| formula | symmetry | case | functional | CBM depth below vacuum [eV] |
|---|---|---|---|---|
| monoclinic Ba2CaWO6 (barium calcium tungstate) | C2/m, monoclinic | (010)-oriented surface, 8.8 Å film | WC | 2.5 |